Simulation summary

r2SCAN ΔSCF on r2SCAN+rVV10 geometries gives a Mo atom (in MoO2; bonded to 2 O, and to 3 O of the surface) of the adsorbed product of the step O-H* + O-MoO2Cl* → (O)2MoO2* + HCl (earlier: MoO2Cl2 binds at O-H and loses Cl as HCl) on hydroxylated (001) surface of monoclinic HfO2 with 7.6 bridging OH groups per nm² (θ = 0.95 nm⁻²) (remark: not checked against measurements; the product may have lower forms; less sure, as electrons probably drifted into a level that the hole pulls down; less sure for a transition metal in a compound) a core-level Mo 3d5/2 binding-energy shift (relative to Mo bonded to 2 O and 2 Cl in gaseous MoO2Cl2) of -2.16 eV and a final-state (screening) part of the Mo 3d5/2 shift (relative to Mo bonded to 2 O and 2 Cl in gaseous MoO2Cl2) of -1.64 eV.

HSE06 ΔSCF on r2SCAN+rVV10 geometries gives a Mo atom (bonded to 2 O and 2 Cl, and to O of the surface) of intact adsorbed MoO2Cl2 on clean (111) facet of bixbyite-structured In2O3 (θ = 0.56 nm⁻²) (remark: not checked against measurements; at best metastable, as a reacted form is lower; less sure, as electrons probably drifted into a level that the hole pulls down; less sure for a transition metal in a compound) a core-level Mo 3d5/2 binding-energy shift (relative to Mo bonded to 2 O and 2 Cl in gaseous MoO2Cl2) of -1.77 eV.

r2SCAN ΔSCF on r2SCAN+rVV10 geometries gives a Mo atom (bonded to 5 Cl, and to Al of the surface) of intact adsorbed MoCl5 on clean Al(111) surface (θ = 0.91 nm⁻²) (remark: not checked against measurements; may be in another magnetic state; less sure for a transition metal in a compound) a core-level Mo 3d5/2 binding-energy shift (relative to Mo bonded to 6 C in gaseous hexacarbonylmolybdenum, after adding the adsorbate-free surface's work function) of -3.46 eV, an initial-state part of the Mo 3d5/2 shift (relative to Mo bonded to 6 C in gaseous hexacarbonylmolybdenum, after adding the adsorbate-free surface's work function) of 0.63 eV and a final-state (screening) part of the Mo 3d5/2 shift (relative to Mo bonded to 6 C in gaseous hexacarbonylmolybdenum, after adding the adsorbate-free surface's work function) of -4.09 eV.